Simulation summary

Calculations on gallium incorporated on the aluminum sublattice paired with an aluminum vacancy in wurtzite aluminum nitride (charge -1, spin 1, about C1 symmetry, nucleus: Al with 4 N at 1.87 to 1.90 Å, 1.87 Å from the atom with the most spin) with DD-PBE0 on HSE06 geometries (remark: the isotropic part lacks core polarization) yield a ²⁷Al isotropic hyperfine coupling constant of -14.1 MHz and a b(²⁷Al) = (A∥ − A_iso)/2 of 0.55 MHz.